DFT results

1. hydroxylated monoclinic HfO2(001) surface (7.6 bridging OH/nm²), F atom (bonded to Hf of the surface; accepting an H bond from O) of reacted XeF2 (split into Xe (with no bond to the surface) and 2 × F (on Hf)), adsorbed at an areal density of 0.95/nm²: HSE06 ΔSCF on r²SCAN+rVV10 geometries (remark: its lab check passed, but had no case like this; other products may be lower) BE(F 1s) relative to E_vac of the surface prior to adsorption (single-line experimental calibration) 688.36 eV
2. wurtzite ZnO(10-10) fluorinated to 11.9 F/nm², F atom (in FXe; bonded to Xe) of reacted XeF2 (split into FXe (on O) and F (on Zn)), adsorbed at an areal density of 0.75/nm²: r²SCAN ΔSCF on r²SCAN+rVV10 geometries (remark: its lab check passed, but had no case like this; the surface is metastable, as it has a lower form; other products may be lower; less sure, as electrons probably drifted into a level that the hole pulls down) BE(F 1s) relative to E_vac of the surface prior to adsorption (single-line experimental calibration) 689.93 eV
3. TaN(100) (cubic, clean, distorted), F atom (in CF2; bonded to C; one of 2 alike) of reacted CF3 (split into CF2 (on Ta) and F (on Ta)), adsorbed at an areal density of 0.65/nm²: r²SCAN ΔSCF on r²SCAN+rVV10 geometries (remark: its lab check passed, but had no case like this; the thin slab distorts; the surface is metastable, as it has a lower form; the slab is probably too thin, so it may be 0.4 eV off; other products may be lower) F 1s core-level binding energy relative to E_F (calibrated against one experimental peak) 685.42 eV
4. AlN(0001), with three F for every four top Al atoms, surface F atom (bonded to Al, and to Zr of the adsorbate; 0.1 Å below the adsorbate-free surface's top heavy atom; one of 2 alike) beside intact adsorbed ZrCl4, coverage 1.00 per nm²: r²SCAN ΔSCF on r²SCAN+rVV10 geometries (remark: its lab check passed, but had no case like this; the slab has an unscreened polarization field; the slab's own field lowers the top's lines by roughly 0.55 eV against the substrate's; a bond of the surface opens) BE(F 1s) relative to E_vac of the surface prior to adsorption (single-line experimental calibration) 692.40 eV
5. bare GaN (10-10) substrate, F atom (bonded to Mo; F-Mo 1.82 Å; one of 2 alike) of intact adsorbed MoF6, adsorbed at an areal density of 1.01/nm²: r²SCAN ΔSCF on r²SCAN+rVV10 geometries (remark: its lab check passed, but had no case like this; less sure, as electrons probably drifted into a level that the hole pulls down) BE(F 1s) relative to E_vac of the surface prior to adsorption (single-line experimental calibration) 689.95 eV
6. clean In2O3(111) (bixbyite, space group Ia-3), F atom (bonded to 3 In of the surface) of reacted F2 (split into 2 × F (on In)), adsorbed at an areal density of 0.56/nm²: r²SCAN ΔSCF on r²SCAN+rVV10 geometries (remark: its lab check passed, but had no case like this; other products may be lower) BE(F 1s) relative to E_vac of the surface prior to adsorption (single-line experimental calibration) 690.53 eV
7. amorphous Al2O3 with 7.2 F per nm², F atom (bonded to Al of the surface) of reacted CF2 (split into CF (on Al and O) and F (on Al)), coverage 0.90 per nm²: PBEsol ΔSCF on r²SCAN+rVV10 geometries (remark: its lab check passed, but had no case like this; one small patch, and a learned potential made the glass; the surface is metastable, as it has a lower form; other products may be lower) BE(F 1s) relative to E_vac of the surface prior to adsorption (single-line experimental calibration) 691.49 eV
8. Si0.5Ge0.5(100) with every Si–Ge dimer saturated by OH (on Si) and H (on Ge), adjacent dimers in a row oppositely oriented, F atom (in F4S, which has no bond to the surface; bonded to S; one of 2 alike) of reacted SF6 (split into F4S (with no bond to the surface) and 2 × F (on Si)), adsorbed at an areal density of 0.82/nm²: HSE06 ΔSCF on r²SCAN+rVV10 geometries (remark: its lab check passed, but had no case like this; one random arrangement of the alloy; other products may be lower; less sure, as electrons probably drifted into a level that the hole pulls down) BE(F 1s) relative to E_vac of the surface prior to adsorption (single-line experimental calibration) 692.86 eV
9. clean (110) surface of tantalum, F atom (in F4Mo; bonded to Mo, and to Ta of the surface; one of 4 alike) of reacted MoF6 (split into F4Mo (on Ta) and 2 × F (on Ta)), adsorbed at an areal density of 0.81/nm²: r²SCAN ΔSCF on r²SCAN+rVV10 geometries (remark: its lab check passed, but had no case like this; other products may be lower) F 1s core-level binding energy relative to E_F (calibrated against one experimental peak) 684.58 eV
10. clean (100) surface of copper, F atom (in F3S, which has no bond to the surface; bonded to S; one of 3 alike) of reacted SF6 (split into F3S (with no bond to the surface) and 3 × F (on Cu)), adsorbed at an areal density of 0.99/nm²: r²SCAN ΔSCF on r²SCAN+rVV10 geometries (remark: its lab check passed, but had no case like this; other products may be lower; a charge-transfer final state, so the main line may lie higher) F 1s core-level binding energy relative to E_F (calibrated against one experimental peak) 687.48 eV
11. NH/TiN(111) (1 ML, bulk-continuation N sites), F atom (bonded to Ti of the surface; accepting an H bond from N; one of 2 alike) of reacted F2 (split into 2 × F (on Ti)), adsorbed at an areal density of 1.08/nm²: r²SCAN ΔSCF on r²SCAN+rVV10 geometries (remark: its lab check passed, but had no case like this; an idealized termination; other products may be lower) F 1s core-level binding energy relative to E_F (calibrated against one experimental peak) 683.89 eV
12. bare MgO (100) substrate, F atom (bonded to C, and to Mg of the surface) of intact adsorbed hexafluoroacetylacetone (enol), adsorbed at an areal density of 0.71/nm²: HSE06 ΔSCF on r²SCAN+rVV10 geometries (remark: its lab check passed, but had no case like this; at best metastable, as a reacted form is lower; a bond of the surface opens) BE(F 1s) relative to E_vac of the surface prior to adsorption (single-line experimental calibration) 692.82 eV
13. SnO2(110) (rutile, clean surface), F atom (in F5Mo; bonded to Mo, and to Sn of the surface) of reacted MoF6 (split into F5Mo (on O and Sn) and F (on Sn)), adsorbed at an areal density of 0.78/nm²: PBEsol ΔSCF on r²SCAN+rVV10 geometries (remark: its lab check passed, but had no case like this; other products may be lower; less sure, as electrons probably drifted into a level that the hole pulls down) BE(F 1s) relative to E_vac of the surface prior to adsorption (single-line experimental calibration) 691.77 eV
14. Si4O5N2/Si(001), added F atom (bonded to 1 Si at 1.58 Å; 3.9 Å into the amorphous Si4O5N2 from the interface) at an O vacancy with added F (charge -1; 2.1 Å into the amorphous Si4O5N2 from the interface) in a stack: r²SCAN ΔSCF on HSE06 geometries (remark: atoms' shifts narrowly missed their lab check; one small model of the interface) F 1s BE (vs. Si VBM, calibrated to one measured peak) 685.78 eV
15. clean (101) face of TiO2 in the anatase structure, F atom (in C4F6; bonded to C; F-C 1.30 Å) of reacted hexafluorobutadiene (rearranged), adsorbed at an areal density of 0.86/nm²: PBEsol ΔSCF on r²SCAN+rVV10 geometries (remark: its lab check passed, but had no case like this; other products may be lower) BE(F 1s) relative to E_vac of the surface prior to adsorption (single-line experimental calibration) 694.31 eV
16. TaN(001)/a-Al2O3/TaN(001) stack with 4.8 extra O atoms per nm², added F atom (bonded to 1 Al at 1.71 Å and 1 Ta at 2.18 Å with an angle of 141°; 2.0 Å into the amorphous Al2O3 from the electrode's outer plane) at interstitial F (2.0 Å into the amorphous Al2O3 from the electrode's outer plane) in a stack: PBEsol ΔSCF on r²SCAN geometries (remark: atoms' shifts narrowly missed their lab check; one small model of the interface; the stack has a lower, rebuilt form; the oxide's binding energies are probably too high) F 1s BE (vs. E_F, calibrated to one measured line) 686.23 eV